Formula & Symmetry & Theory & Result \\
\hline
Ba2 In1 La1 O5 & Cmc2$_1$ & DFT (r2SCAN) & quadrupole coupling size (In) 76.6 MHz; highest NQR line (In) 12.4 MHz \\
Pt2 Ti1 V1 & P4/mmm & DFT (r2SCAN) & quadrupole coupling size (V) 2.48 MHz; highest NQR line (V) 0.531 MHz \\
La2Ir3AlSi4 & P-4m2 & DFT (r2SCAN) & quadrupole coupling size (Al) 5.50 MHz; highest NQR line (Al) 1.65 MHz \\
Ga2 Lu1 & Imma & DFT (r2SCAN) & quadrupole coupling size (Ga) 19.6 MHz; highest NQR line (Ga) 9.80 MHz \\
Al1 Ca2 Ni3 P4 & P-4m2 & DFT (r2SCAN) & quadrupole coupling size (Al) 1.12 MHz; highest NQR line (Al) 0.337 MHz \\
Ba2Rh4InSb3 & P-4m2 & DFT (r2SCAN) & quadrupole coupling size (In) 38.0 MHz; highest NQR line (In) 6.33 MHz \\
Co1 Ni1 Se4 & P2/m & r²SCAN+rVV10 & quadrupole coupling size (Co) 23.9 MHz; highest NQR line (Co) 5.12 MHz \\
Cu2 Eu1 Sn2 & C2/m & DFT (r2SCAN) & quadrupole coupling size (Cu) 10.2 MHz; highest NQR line (Cu) 5.60 MHz; field gradient Vzz (Sn) 18.2 ×10²¹ V/m²; field gradient's asymmetry (Sn) 0.88 \\
Ir1 Na1 O6 Sr2 & P2$_1$/c & DFT (r2SCAN) & quadrupole coupling size (Sr) 25.2 MHz; highest NQR line (Sr) 4.13 MHz \\
Al3 Fe1 Y2 & P6$_3$/mmc & DFT (r2SCAN) & quadrupole coupling size (Al) 6.09 MHz; highest NQR line (Al) 1.72 MHz \\
KCuSeBr6 & C2 & r²SCAN+rVV10 & quadrupole coupling size (Cu) 17.9 MHz; highest NQR line (Cu) 9.17 MHz; field gradient Vzz (Se) 2.74 ×10²¹ V/m²; field gradient's asymmetry (Se) 0.88 \\
Ba1 K2 Mn1 O8 V2 & P-3m1 & r²SCAN+U & quadrupole coupling size (Ba) 94.0 MHz; highest NQR line (Ba) 47.0 MHz; field gradient Vzz (Mn) -2.16 ×10²¹ V/m²; field gradient's asymmetry (Mn) 0.00; quadrupole coupling size (Mn) 17.2 MHz; highest NQR line (Mn) 5.17 MHz \\
F6 K2 Na1 V1 & R-3m & r²SCAN+U & quadrupole coupling size (Na) 0.084 MHz; highest NQR line (Na) 0.042 MHz; field gradient Vzz (V) 8.61 ×10²¹ V/m²; field gradient's asymmetry (V) 0.00; quadrupole coupling size (V) 10.8 MHz; highest NQR line (V) 2.32 MHz \\
Cs1 Ga1 H4 & P4$_2$/nmc & DFT (r2SCAN) & quadrupole coupling size (Ga) 0.255 MHz; highest NQR line (Ga) 0.127 MHz; field gradient Vzz (H) 0.97 ×10²¹ V/m²; field gradient's asymmetry (H) 0.00; quadrupole coupling size (H) 0.067 MHz; highest NQR line (H) 0.050 MHz \\
Ge4 Mn4 Sr3 & I-43m & DFT (r2SCAN) & quadrupole coupling size (Mn) 20.6 MHz; highest NQR line (Mn) 5.52 MHz; field gradient Vzz (Ge) -4.86 ×10²¹ V/m²; field gradient's asymmetry (Ge) 0.83; quadrupole coupling size (Ge) 23.0 MHz; highest NQR line (Ge) 3.62 MHz \\
Bi1 Na1 Te2 & R-3m & r²SCAN+rVV10 & quadrupole coupling size (Bi) 28.8 MHz; highest NQR line (Bi) 4.81 MHz; field gradient Vzz (Te) -1.13 ×10²¹ V/m²; field gradient's asymmetry (Te) 0.00 \\